First-principles data

Br-covered 4H-SiC(112̄0) (bare starting surface, 1.9 Br nm⁻²) (surface unit cell of 1.07 nm²) was studied in r²SCAN+rVV10 (remark: from a provisional projection), where its back-bond strength as mean ICOHP before modification, C–Si bonds that stay intact at surface C bonding to 1 added Br equals -8.53 eV and its mean ICOHP of the intact C–Si back bonds after modification, for surface C bonded to 1 added Br equals -7.07 eV.